Simulation summary

When 3R-MoSSe is calculated with PET-OMAD-S (machine-learned potential) (remark: doubtful: it includes the strain energy of another functional's geometry), the formation energy is -0.84 eV/atom.

When Co2NiCu [P-6m2] is calculated with PBE, the formation energy is 0.07 eV/atom.